Simulation summary

compound, symmetry, method, CIE L*, redness (a*), yellowness (b*), chroma C*
ZnCuLa2, Fm-3m, r2SCAN, 81, -4, 2, 5